ordered Ba0.75Sr0.25GaSi (P-6m2, #187) was studied in PET-OMAD-S (machine-learned potential), where its VRH shear modulus G equals 38.30 GPa, its isotropic Young's modulus in the Voigt–Reuss–Hill (VRH) scheme equals 91.48 GPa, its C11 equals 111.8 GPa, its C12 equals 29.22 GPa, its C13 equals 23.96 GPa and its C33 equals 78.30 GPa.